Relaxed structures from a DFT study of the step O-H* + (O)2Hf(NEtMe)2* → (O)3Hf(NEtMe)* + HNEtMe (earlier: Hf(NEtMe)4 binds at O-H and loses NEtMe as HNEtMe, then the grafted group loses NEtMe as HNEtMe to another O-H) on amorphous SiO2 with 4.1 OH per nm²

They can include metastable forms, forms that only their symmetry keeps from distorting, and reference structures, such as a clean host or a free molecule. Many lattices were held, and may come from another functional. Learned potentials proposed many of the starting structures, and made any amorphous part.

A slab (6 C, 26 H, 1 Hf, 2 N, 60 O and 29 Si atoms), relaxed in r2SCAN+rVV10 with the first 34 atoms held:
124
Lattice="12.0481 0 0 -0.1842 12.0409 0 0 0 24" pbc="T T F"
H 6.495 8.504 4.75
H 5.891 4.253 4.939
H 1.397 2.37 4.971
H 11.44 11.547 4.986
O 0.269 11.59 5.368
O 0.771 2.226 5.683
O 8.161 3.645 5.842
H 10.634 4.226 5.962
Si 6.606 3.958 6.186
Si 6.571 8.685 6.199
Si 0.771 0.764 6.404
O 7.192 10.182 6.494
H 2.94 4.14 6.634
Si 9.444 3.98 6.777
O 7.549 7.546 6.842
O 5.076 8.57 6.836
O 5.941 2.668 6.898
O 2.237 0.405 6.96
O 6.488 5.182 7.231
O 9.145 0.083 7.454
O 11.695 0.874 7.534
O 9.067 5.368 7.56
O 3.884 10.753 7.625
O 9.703 2.679 7.701
Si 7.654 6.183 7.718
Si 7.948 10.878 7.75
Si 3.326 0.06 8.096
Si 10.2 1.178 8.051
Si 4.285 9.267 8.062
O 8.806 9.659 8.397
O 2.968 8.441 8.585
O 6.863 11.426 8.851
O 5.329 9.28 9.312
O 2.308 11.819 9.435
Si 3.022 4.291 8.069
O 3.032 5.889 8.174
O 4.467 1.165 8.407
Si 5.358 2.515 8.414
O 4.386 3.752 8.742
O 1.814 3.569 8.874
O 7.323 6.419 9.285
Si 2.853 7.007 9.293
O 6.515 2.612 9.553
O 10.338 1.104 9.653
O 1.39 6.755 9.951
Si 9.176 9.495 9.988
O 11.724 3.297 10.239
O 4.13 7.01 10.308
Si 1.294 3.299 10.386
O 10.623 10.061 10.382
O 9.008 3.209 10.463
O 8.997 7.972 10.464
Si 7.08 11.501 10.457
Si 10.427 2.413 10.613
Si 7.594 2.446 10.749
Si 7.659 7.083 10.713
Si 4.956 8.383 10.651
O 7.942 0.869 10.813
Si 1.998 0.261 10.895
O 8.129 10.357 10.866
O 1.926 1.9 10.957
O 6.398 7.979 11.242
O 0.33 11.767 11.166
O 1.712 4.564 11.347
Si 1.159 6.105 11.424
O 5.819 11.327 11.456
O 3.96 9.225 11.597
Si 11.375 10.633 11.7
O 7.957 6.046 11.909
O 11.699 6.084 12.016
O 2.751 11.582 12.015
O 10.667 1.948 12.124
O 7.109 2.806 12.252
O 0.085 9.334 12.305
O 1.927 7.197 12.365
Si 3.343 10.227 12.706
O 10.416 11.397 12.799
Si 1.115 8.392 13.147
Si 5.916 11.286 13.106
Si 10.306 0.903 13.307
H 3.226 2.08 13.425
H 8.019 10.551 13.37
Si 8.269 6.434 13.47
O 9.772 7.05 13.537
O 8.724 1.07 13.623
Si 7.313 1.904 13.616
H 3.144 4.508 13.624
Si 11.238 6.377 13.575
O 2.258 9.435 13.629
O 7.117 10.307 13.611
O 6.186 0.749 13.651
O 4.551 10.656 13.679
H 7.087 8.341 13.857
H 1.87 1.134 14.034
O 7.176 7.411 14.116
O 0.205 7.526 14.191
C 2.581 1.925 14.302
O 11.213 4.982 14.389
O 8.309 5.066 14.363
O 11.185 1.415 14.55
N 1.822 3.15 14.557
C 2.641 4.353 14.588
H 9.228 4.838 14.578
H 7.397 3.737 14.823
H 2.026 5.238 14.792
O 7.1 2.809 14.918
Hf 11.95 3.202 15.06
H 3.929 0.532 15.248
H 3.411 4.308 15.368
C 3.417 1.465 15.49
H 4.187 2.194 15.754
H 9.584 2.5 16.219
H 2.78 1.294 16.362
H 9.504 4.258 16.579
C 9.602 3.258 17.014
N 0.019 3.299 17.071
H 2.096 3.52 17.302
H 8.7 3.079 17.6
C 10.855 3.167 17.868
C 1.198 3.405 17.909
H 10.866 2.211 18.416
H 1.327 2.511 18.537
H 10.829 3.962 18.63
H 1.125 4.271 18.584

A slab (6 C, 26 H, 1 Hf, 2 N, 60 O and 29 Si atoms), relaxed in rev-vdW-DF2 with the first 34 atoms held:
124
Lattice="12.0481 0 0 -0.1842 12.0409 0 0 0 24" pbc="T T F"
H 6.495 8.504 4.75
H 5.891 4.253 4.939
H 1.397 2.37 4.971
H 11.44 11.547 4.986
O 0.269 11.59 5.368
O 0.771 2.226 5.683
O 8.161 3.645 5.842
H 10.634 4.226 5.962
Si 6.606 3.958 6.186
Si 6.571 8.685 6.199
Si 0.771 0.764 6.404
O 7.192 10.182 6.494
H 2.94 4.14 6.634
Si 9.444 3.98 6.777
O 7.549 7.546 6.842
O 5.076 8.57 6.836
O 5.941 2.668 6.898
O 2.237 0.405 6.96
O 6.488 5.182 7.231
O 9.145 0.083 7.454
O 11.695 0.874 7.534
O 9.067 5.368 7.56
O 3.884 10.753 7.625
O 9.703 2.679 7.701
Si 7.654 6.183 7.718
Si 7.948 10.878 7.75
Si 3.326 0.06 8.096
Si 10.2 1.178 8.051
Si 4.285 9.267 8.062
O 8.806 9.659 8.397
O 2.968 8.441 8.585
O 6.863 11.426 8.851
O 5.329 9.28 9.312
O 2.308 11.819 9.435
Si 3.004 4.288 8.072
O 2.955 5.896 8.168
O 4.471 1.17 8.428
Si 5.359 2.532 8.429
O 4.389 3.785 8.762
O 1.802 3.529 8.872
O 7.318 6.4 9.303
Si 2.826 7.009 9.313
O 6.522 2.635 9.571
O 10.34 1.103 9.669
O 1.359 6.792 10.005
Si 9.194 9.484 9.995
O 11.726 3.32 10.27
O 4.133 6.98 10.312
Si 1.306 3.296 10.411
O 10.652 10.059 10.387
O 9.01 3.236 10.504
O 9.029 7.947 10.476
Si 7.084 11.497 10.472
Si 10.43 2.416 10.645
Si 7.671 7.066 10.739
Si 4.956 8.37 10.661
O 7.946 0.874 10.85
Si 7.588 2.462 10.789
Si 2.023 0.256 10.92
O 8.143 10.348 10.887
O 1.955 1.903 11.002
O 0.346 11.767 11.219
O 6.407 7.98 11.268
O 1.747 4.568 11.371
Si 1.162 6.108 11.483
O 5.819 11.311 11.486
O 3.939 9.201 11.615
Si 11.379 10.622 11.74
O 7.965 6.035 11.961
O 2.795 11.593 12.05
O 11.698 6.063 12.098
O 10.69 1.949 12.165
O 7.083 2.828 12.296
O 1.949 7.183 12.445
O 0.074 9.306 12.355
Si 3.362 10.216 12.748
O 10.401 11.383 12.846
Si 5.946 11.27 13.148
Si 1.121 8.387 13.223
Si 10.314 0.908 13.362
H 8.08 10.549 13.398
H 3.274 2.089 13.527
Si 8.258 6.443 13.537
O 9.769 7.076 13.618
O 6.174 0.744 13.702
O 8.725 1.097 13.686
Si 7.295 1.923 13.673
H 3.188 4.52 13.714
Si 11.237 6.375 13.667
O 2.261 9.454 13.698
O 7.171 10.3 13.655
O 4.587 10.608 13.733
H 7.088 8.373 13.923
H 1.896 1.139 14.119
O 7.145 7.424 14.173
O 0.218 7.525 14.293
C 2.615 1.928 14.404
O 8.305 5.072 14.449
O 11.196 4.975 14.498
O 11.208 1.41 14.615
N 1.86 3.163 14.663
C 2.689 4.366 14.69
H 9.239 4.855 14.674
H 7.376 3.763 14.894
H 2.078 5.261 14.904
O 7.05 2.83 14.982
Hf 11.975 3.196 15.156
H 3.956 0.509 15.348
H 3.474 4.312 15.468
C 3.44 1.447 15.599
H 4.215 2.176 15.885
H 9.576 2.437 16.362
H 2.788 1.263 16.468
H 9.472 4.202 16.74
C 9.601 3.194 17.168
N 0.032 3.282 17.179
H 2.118 3.557 17.393
H 8.712 2.994 17.785
C 10.878 3.117 17.994
C 1.221 3.417 18.01
H 10.919 2.148 18.537
H 1.378 2.517 18.64
H 1.13 4.285 18.694
H 10.853 3.909 18.773

A slab (6 C, 26 H, 1 Hf, 2 N, 60 O and 29 Si atoms), relaxed in PBEsol with the first 34 atoms held:
124
Lattice="12.0481 0 0 -0.1842 12.0409 0 0 0 24" pbc="T T F"
H 6.495 8.504 4.75
H 5.891 4.253 4.939
H 1.397 2.37 4.971
H 11.44 11.547 4.986
O 0.269 11.59 5.368
O 0.771 2.226 5.683
O 8.161 3.645 5.842
H 10.634 4.226 5.962
Si 6.606 3.958 6.186
Si 6.571 8.685 6.199
Si 0.771 0.764 6.404
O 7.192 10.182 6.494
H 2.94 4.14 6.634
Si 9.444 3.98 6.777
O 7.549 7.546 6.842
O 5.076 8.57 6.836
O 5.941 2.668 6.898
O 2.237 0.405 6.96
O 6.488 5.182 7.231
O 9.145 0.083 7.454
O 11.695 0.874 7.534
O 9.067 5.368 7.56
O 3.884 10.753 7.625
O 9.703 2.679 7.701
Si 7.654 6.183 7.718
Si 7.948 10.878 7.75
Si 3.326 0.06 8.096
Si 10.2 1.178 8.051
Si 4.285 9.267 8.062
O 8.806 9.659 8.397
O 2.968 8.441 8.585
O 6.863 11.426 8.851
O 5.329 9.28 9.312
O 2.308 11.819 9.435
Si 3.011 4.289 8.081
O 2.978 5.896 8.176
O 4.469 1.17 8.41
Si 5.359 2.528 8.423
O 4.393 3.777 8.762
O 1.807 3.546 8.887
O 7.326 6.398 9.3
Si 2.834 7.01 9.318
O 6.518 2.616 9.565
O 10.355 1.099 9.662
O 1.369 6.775 10.005
Si 9.178 9.489 9.997
O 11.729 3.317 10.278
O 4.126 6.993 10.325
Si 1.305 3.297 10.416
O 10.628 10.057 10.414
O 9.016 3.223 10.483
O 9.022 7.95 10.462
Si 7.081 11.493 10.47
Si 10.434 2.407 10.636
Si 7.669 7.074 10.732
Si 4.954 8.378 10.657
O 7.97 0.861 10.818
Si 7.602 2.441 10.763
Si 2.013 0.255 10.912
O 8.117 10.332 10.89
O 1.94 1.897 10.996
O 0.343 11.75 11.195
O 6.401 7.974 11.257
O 1.753 4.559 11.381
Si 1.181 6.1 11.486
O 5.82 11.347 11.493
O 3.965 9.22 11.622
Si 11.384 10.618 11.745
O 7.972 6.059 11.961
O 2.778 11.595 12.044
O 11.727 6.046 12.115
O 10.682 1.936 12.153
O 7.102 2.805 12.267
O 1.966 7.187 12.432
O 0.085 9.304 12.351
Si 3.36 10.23 12.74
O 10.443 11.385 12.871
Si 1.134 8.384 13.207
Si 5.93 11.304 13.153
Si 10.315 0.905 13.353
Si 8.282 6.493 13.523
H 8.048 10.638 13.493
O 8.716 1.032 13.644
Si 7.323 1.918 13.646
H 3.156 2.14 13.602
O 9.8 7.103 13.588
O 6.172 0.772 13.722
Si 11.254 6.385 13.668
O 2.272 9.448 13.685
O 7.14 10.323 13.667
O 4.565 10.654 13.733
H 3.086 4.581 13.896
H 7.143 8.453 13.901
O 7.197 7.5 14.151
H 1.844 1.157 14.286
O 0.243 7.526 14.287
C 2.551 1.976 14.519
O 11.164 5.006 14.529
O 8.331 5.135 14.454
O 11.159 1.448 14.622
H 9.281 4.938 14.657
N 1.773 3.18 14.794
H 7.492 3.805 14.798
O 7.164 2.868 14.931
C 2.564 4.396 14.857
H 1.925 5.275 15.068
Hf 11.887 3.219 15.223
H 3.985 0.619 15.403
C 3.456 1.55 15.666
H 3.331 4.356 15.656
H 4.229 2.304 15.886
H 9.532 2.38 16.372
H 2.867 1.368 16.581
H 9.398 4.165 16.654
C 9.517 3.179 17.141
N 11.969 3.284 17.241
H 2.004 3.498 17.498
H 8.594 3.008 17.717
C 10.751 3.153 18.019
C 1.085 3.39 18.094
H 10.777 2.209 18.61
H 1.201 2.49 18.737
H 10.694 3.978 18.764
H 1.006 4.266 18.773

A slab (3 C, 17 H, 1 Hf, 1 N, 60 O and 29 Si atoms), relaxed in r2SCAN+rVV10 with the first 34 atoms held:
111
Lattice="12.0481 0 0 -0.1842 12.0409 0 0 0 24" pbc="T T F"
H 6.495 8.504 4.75
H 5.891 4.253 4.939
H 1.397 2.37 4.971
H 11.44 11.547 4.986
O 0.269 11.59 5.368
O 0.771 2.226 5.683
O 8.161 3.645 5.842
H 10.634 4.226 5.962
Si 6.606 3.958 6.186
Si 6.571 8.685 6.199
Si 0.771 0.764 6.404
O 7.192 10.182 6.494
H 2.94 4.14 6.634
Si 9.444 3.98 6.777
O 7.549 7.546 6.842
O 5.076 8.57 6.836
O 5.941 2.668 6.898
O 2.237 0.405 6.96
O 6.488 5.182 7.231
O 9.145 0.083 7.454
O 11.695 0.874 7.534
O 9.067 5.368 7.56
O 3.884 10.753 7.625
O 9.703 2.679 7.701
Si 7.654 6.183 7.718
Si 7.948 10.878 7.75
Si 3.326 0.06 8.096
Si 10.2 1.178 8.051
Si 4.285 9.267 8.062
O 8.806 9.659 8.397
O 2.968 8.441 8.585
O 6.863 11.426 8.851
O 5.329 9.28 9.312
O 2.308 11.819 9.435
Si 3.005 4.294 8.069
O 3.013 5.891 8.192
O 4.47 1.167 8.412
Si 5.351 2.526 8.411
O 4.371 3.756 8.736
O 1.801 3.562 8.87
O 7.318 6.409 9.287
Si 2.844 7.015 9.308
O 6.507 2.676 9.546
O 10.369 1.112 9.645
O 1.389 6.77 9.983
Si 9.151 9.503 10.002
O 11.727 3.312 10.264
O 4.117 7.032 10.328
Si 1.298 3.297 10.39
O 10.583 10.064 10.444
O 9.029 3.233 10.476
O 8.984 7.973 10.463
Si 7.078 11.529 10.461
O 7.992 0.896 10.645
Si 10.439 2.41 10.612
Si 7.61 2.453 10.705
Si 7.65 7.084 10.708
Si 4.955 8.397 10.662
Si 1.991 0.262 10.887
O 8.084 10.35 10.876
O 1.92 1.897 10.96
O 0.327 11.741 11.09
O 6.393 7.972 11.247
O 1.733 4.554 11.347
Si 1.179 6.09 11.447
O 5.856 11.478 11.531
O 4.008 9.271 11.628
Si 11.442 10.596 11.71
O 7.956 6.055 11.919
O 11.714 6.075 12.031
O 2.711 11.584 12.028
O 10.664 1.897 12.111
O 7.131 2.709 12.236
O 0.17 9.28 12.243
O 1.968 7.147 12.406
Si 3.335 10.252 12.73
O 10.648 11.366 12.927
O 8.654 0.651 13.24
Si 1.154 8.355 13.159
Si 5.889 11.368 13.188
Si 10.274 0.831 13.269
Si 7.488 1.768 13.546
Si 8.29 6.493 13.458
O 9.78 7.1 13.526
H 7.933 10.609 13.513
Si 11.231 6.374 13.579
O 2.283 9.411 13.648
O 7.03 10.304 13.673
O 4.5 10.759 13.713
O 6.21 0.812 13.827
H 7.069 8.375 13.893
O 7.191 7.44 14.13
O 0.206 7.517 14.195
H 7.604 4.505 14.386
O 11.114 4.979 14.377
O 8.372 5.103 14.355
O 10.671 1.645 14.603
O 8.005 2.704 14.727
Hf 9.908 3.487 14.992
N 10.001 3.641 16.96
H 9.367 1.654 17.07
H 10.942 5.509 17.103
C 9.489 2.513 17.741
H 7.401 3.061 17.695
C 10.489 4.756 17.752
H 9.686 5.241 18.319
C 8.164 2.8 18.433
H 10.253 2.22 18.477
H 11.253 4.418 18.465
H 7.823 1.919 18.981
H 8.251 3.622 19.147

A slab (3 C, 17 H, 1 Hf, 1 N, 60 O and 29 Si atoms), relaxed in rev-vdW-DF2 with the first 34 atoms held:
111
Lattice="12.0481 0 0 -0.1842 12.0409 0 0 0 24" pbc="T T F"
H 6.495 8.504 4.75
H 5.891 4.253 4.939
H 1.397 2.37 4.971
H 11.44 11.547 4.986
O 0.269 11.59 5.368
O 0.771 2.226 5.683
O 8.161 3.645 5.842
H 10.634 4.226 5.962
Si 6.606 3.958 6.186
Si 6.571 8.685 6.199
Si 0.771 0.764 6.404
O 7.192 10.182 6.494
H 2.94 4.14 6.634
Si 9.444 3.98 6.777
O 7.549 7.546 6.842
O 5.076 8.57 6.836
O 5.941 2.668 6.898
O 2.237 0.405 6.96
O 6.488 5.182 7.231
O 9.145 0.083 7.454
O 11.695 0.874 7.534
O 9.067 5.368 7.56
O 3.884 10.753 7.625
O 9.703 2.679 7.701
Si 7.654 6.183 7.718
Si 7.948 10.878 7.75
Si 3.326 0.06 8.096
Si 10.2 1.178 8.051
Si 4.285 9.267 8.062
O 8.806 9.659 8.397
O 2.968 8.441 8.585
O 6.863 11.426 8.851
O 5.329 9.28 9.312
O 2.308 11.819 9.435
Si 2.984 4.29 8.072
O 2.935 5.897 8.184
O 4.475 1.171 8.434
Si 5.35 2.545 8.427
O 4.369 3.788 8.755
O 1.784 3.523 8.868
O 7.313 6.39 9.305
Si 2.818 7.016 9.326
O 6.51 2.713 9.568
O 10.37 1.111 9.661
O 1.361 6.805 10.036
Si 9.168 9.492 10.008
O 11.728 3.333 10.301
O 4.121 7 10.331
Si 1.309 3.294 10.415
O 10.614 10.06 10.441
O 9.03 3.256 10.526
O 9.014 7.949 10.476
Si 7.078 11.522 10.477
Si 10.442 2.41 10.647
O 7.985 0.904 10.677
Si 7.6 2.472 10.747
Si 7.662 7.065 10.736
Si 4.954 8.383 10.671
Si 2.017 0.257 10.913
O 8.099 10.341 10.898
O 1.949 1.899 11.003
O 0.344 11.738 11.141
O 6.402 7.973 11.273
O 1.77 4.558 11.369
Si 1.182 6.089 11.503
O 3.985 9.245 11.646
O 5.855 11.452 11.565
Si 11.449 10.578 11.745
O 7.961 6.04 11.97
O 11.712 6.055 12.104
O 2.757 11.594 12.063
O 10.691 1.888 12.153
O 7.104 2.729 12.286
O 0.165 9.242 12.279
O 1.992 7.128 12.484
Si 3.349 10.239 12.772
O 10.638 11.337 12.975
Si 1.159 8.344 13.23
Si 5.913 11.344 13.235
O 8.645 0.651 13.277
Si 10.279 0.821 13.317
Si 8.272 6.496 13.526
Si 7.471 1.775 13.599
O 9.775 7.108 13.608
H 7.986 10.616 13.575
Si 11.231 6.365 13.664
O 2.279 9.426 13.717
O 7.078 10.291 13.732
O 4.53 10.704 13.773
O 6.19 0.803 13.882
H 7.074 8.41 13.961
O 7.159 7.454 14.186
O 0.215 7.513 14.29
O 8.355 5.106 14.447
H 7.584 4.492 14.48
O 11.117 4.964 14.476
O 10.671 1.633 14.669
O 7.985 2.704 14.802
Hf 9.9 3.474 15.085
N 9.989 3.601 17.066
H 9.351 1.603 17.175
H 10.957 5.469 17.208
C 9.472 2.471 17.849
H 7.37 3.016 17.796
C 10.502 4.71 17.861
H 9.705 5.202 18.449
C 8.141 2.761 18.541
H 10.24 2.177 18.595
H 11.278 4.356 18.568
H 7.801 1.875 19.099
H 8.225 3.595 19.254

A slab (3 C, 17 H, 1 Hf, 1 N, 60 O and 29 Si atoms), relaxed in PBEsol with the first 34 atoms held:
111
Lattice="12.0481 0 0 -0.1842 12.0409 0 0 0 24" pbc="T T F"
H 6.495 8.504 4.75
H 5.891 4.253 4.939
H 1.397 2.37 4.971
H 11.44 11.547 4.986
O 0.269 11.59 5.368
O 0.771 2.226 5.683
O 8.161 3.645 5.842
H 10.634 4.226 5.962
Si 6.606 3.958 6.186
Si 6.571 8.685 6.199
Si 0.771 0.764 6.404
O 7.192 10.182 6.494
H 2.94 4.14 6.634
Si 9.444 3.98 6.777
O 7.549 7.546 6.842
O 5.076 8.57 6.836
O 5.941 2.668 6.898
O 2.237 0.405 6.96
O 6.488 5.182 7.231
O 9.145 0.083 7.454
O 11.695 0.874 7.534
O 9.067 5.368 7.56
O 3.884 10.753 7.625
O 9.703 2.679 7.701
Si 7.654 6.183 7.718
Si 7.948 10.878 7.75
Si 3.326 0.06 8.096
Si 10.2 1.178 8.051
Si 4.285 9.267 8.062
O 8.806 9.659 8.397
O 2.968 8.441 8.585
O 6.863 11.426 8.851
O 5.329 9.28 9.312
O 2.308 11.819 9.435
Si 2.995 4.292 8.081
O 2.967 5.898 8.188
O 4.472 1.171 8.413
Si 5.35 2.537 8.42
O 4.377 3.78 8.757
O 1.791 3.544 8.883
O 7.322 6.39 9.302
Si 2.828 7.016 9.326
O 6.506 2.674 9.562
O 10.379 1.108 9.655
O 1.369 6.788 10.022
Si 9.154 9.497 10.01
O 11.727 3.33 10.299
O 4.115 7.011 10.342
Si 1.304 3.298 10.419
O 9.026 3.244 10.495
O 9.01 7.952 10.464
O 10.587 10.069 10.469
Si 7.075 11.517 10.475
Si 10.438 2.409 10.632
O 8.008 0.885 10.674
Si 7.609 2.447 10.727
Si 7.662 7.072 10.729
Si 4.953 8.389 10.667
Si 2.005 0.258 10.904
O 8.071 10.322 10.898
O 1.935 1.898 10.996
O 0.335 11.737 11.123
O 6.396 7.965 11.262
O 1.762 4.555 11.379
Si 1.19 6.092 11.495
O 5.853 11.474 11.562
O 4.007 9.259 11.65
Si 11.44 10.595 11.753
O 7.971 6.057 11.964
O 10.667 1.899 12.141
O 11.726 6.057 12.102
O 2.74 11.591 12.051
O 7.11 2.716 12.258
O 0.156 9.266 12.295
O 1.994 7.146 12.459
Si 3.348 10.249 12.76
O 10.652 11.37 12.983
Si 1.161 8.353 13.212
Si 5.901 11.367 13.227
O 8.644 0.645 13.295
Si 10.273 0.845 13.314
Si 8.294 6.514 13.513
Si 7.476 1.781 13.578
O 9.798 7.117 13.592
H 7.957 10.689 13.612
Si 11.247 6.374 13.657
O 2.288 9.425 13.701
O 7.06 10.315 13.732
O 4.513 10.742 13.764
O 6.192 0.822 13.877
H 7.122 8.45 13.942
O 7.203 7.492 14.171
O 0.233 7.516 14.279
H 7.642 4.452 14.419
O 8.373 5.125 14.428
O 11.125 4.98 14.477
O 10.659 1.674 14.654
O 7.984 2.748 14.754
Hf 9.898 3.507 15.066
N 9.988 3.617 17.041
H 9.323 1.631 17.107
H 10.963 5.475 17.213
C 9.482 2.478 17.803
H 7.389 3.045 17.849
C 10.509 4.699 17.851
H 10.273 2.146 18.51
H 11.291 4.327 18.545
H 9.72 5.182 18.461
C 8.19 2.764 18.553
H 7.861 1.87 19.109
H 8.314 3.581 19.282
